Computed values

gas-phase reaction RuCp2 + Si(OH)3(Si(OH)3) → Ru(Si(OH)3)Cp + Si(OH)3(cyclo[CHCHCHCHCH]), second reactant: a molecular model of an oxygen vacancy, which is an Si-Si bond; surface modeled: silica by PBE0-D3(BJ)//ωB97X-D3(BJ) (remark: not checked against measurements) → H(TS) − ΣH(isolated starting reactants) at 298 K for step 1 of 2 on the singlet path 155.1 kJ mol⁻¹
aqueous cleavage of the Si-P bond of SiH2(OH)-PH2 (a cluster model of phosphorus-doped silicon) by water, +3 explicit H2O, pure H2O, associative by PBE0-D3(BJ)/SMD//B3LYP-D4 (remark: this method missed its lab check) → G_rel of the reactant complex (RC) at 25 °C, with the infinitely separated reactants set to zero 12.3 kJ mol⁻¹, relative Gibbs free energy of TS1 (Si-O bond forming and 3 H transfers, 25 °C, separated reactants set to zero) 83.4 kJ mol⁻¹, ΔG of the adduct intermediate with respect to the separate reactants at 25 °C 74.7 kJ mol⁻¹, Gibbs free energy ΔG at 25 °C of the second transition state, involving cleavage of the Si–P bond and 3 hydrogen transfers, referenced to infinitely separated reactants 88.8 kJ mol⁻¹, relative free energy of the product complex (PC) at 25 °C, with the sum of the isolated reactants set to zero -54.0 kJ mol⁻¹
gas-phase dissociation HiPr-amd → iPr-amd + H, parent molecule: N,N'-diisopropylacetamidine by PBE0-D3(BJ)//ωB97X-D3(BJ) (remark: not checked against measurements) → ΔE_diss(0 K) 3.94 eV
pair of neutral F and Cr atoms in vacuum, lowest state found, V(r)/(Z_1Z_2e²/4πε_0r) by scalar-relativistic r2SCAN (remark: not checked against measurements) → Coulomb screening function at an internuclear distance of 0.125 Å 0.426, Coulomb screening function at an internuclear distance of 0.15 Å 0.372, Coulomb screening function at an internuclear distance of 0.2 Å 0.283, Coulomb screening function at an internuclear distance of 0.25 Å 0.220, Coulomb screening function at an internuclear distance of 0.3 Å 0.175, Coulomb screening function at an internuclear distance of 0.35 Å 0.143
interstitial O in amorphous In-Ga oxide (In:Ga = 1:1), at a site where it rests at charge 0 as a peroxide ion, with O bonded to Ga at 1.92 Å, Ga at 2.08 Å, In at 2.56 Å, and O bonded to Ga at 2.07 Å, In at 2.12 Å by DD-PBE0 (remark: a learned potential made the glass; not checked against measurements, and a related check on crystals missed; a single hole may be bound too weakly; one site in one model) → effective two-electron correlation energy (U_eff) -0.34 eV
gaseous PtOF, name: fluorooxoplatinum by binary-encounter-Bethe (BEB) theory on Hartree-Fock orbitals with an ωB97M-V threshold (remark: not checked against measurements; its ionization threshold is unsure; Hartree-Fock's electronic state may differ from DFT's; a ground state's spin is unsure) → σ_max (total electron-impact ionization) 7.24 Å², electron impact energy at maximum σ_ion 98 eV
rock-salt ZnO doped with 25 at.% Cd (cation basis), stress-free, Zn36Cd12O48 SQS supercell, one configuration by r2SCAN+rVV10 → average volume per cation 20.95 Å3
Mo(N(CH3)2)2 adsorbed on Mo(321) by optB88-vdW//rev-vdW-DF2 (remark: the same calculation in rev-vdW-DF2 missed its lab check) → E_f (vs. Mo(s), CH4(g), NH3(g), H2(g)) 1.22 eV
hcp Ru(0001) surface with a single Si adatom per surface supercell, surface cell area 101 Å² by LAK + Boltzmann transport (remark: the same calculation in r2SCAN missed its lab check) → surface diffuseness 1 − p (0 = fully specular) 0.368, (ρ_film − ρ_0)·t/2 for a thick film with two identical surfaces 2.64 μΩ cm nm, effective diffuse-scattering area per defect 33.7 Å², increase in ρt over the clean surface, normalized to 1 defect per nm² 2.42 μΩ cm nm
CH3C(CH)OH(ads) → CH3C(C)OH(ads) + H(ads) on the Cu(111) surface by RPBE//rev-vdW-DF2 (remark: not checked against measurements) → reaction energy with each species adsorbed separately 0.31 eV
the aqueous conversion of [Ni(C7H4O3)(H2O)4] (octahedral, triplet, ligand bound by 1 carboxyl O and 1 phenolic O) to [Ni(C7H5O3)(OH)(H2O)4] (octahedral, triplet, ligand bound by 1 carboxyl O, protonated at phenolic O), balanced by liquid water; ligand, in any protonation state: salicylate by PBE0-D3(BJ)/SMD//B3LYP-D4 with no outer waters (remark: not checked against measurements) → standard free energy change ΔG° at 25 °C 26.7 kJ mol⁻¹
beta-silicon nitride (P6_3/m, hexagonal), complex of B on the Si site and C on the N site, charge -1, spin 1/2, on the N site with 3 Si at a mean 1.73 Å, about Cs symmetry, nucleus: N with 3 Si at 1.72 to 1.74 Å, 2.92 Å from the atom with the most spin, mean of 2 alike by r2SCAN on HSE06 geometries → ¹⁴N nuclear quadrupole coupling constant -2.27 MHz, net spin within the atom's Voronoi cell 0.012 electrons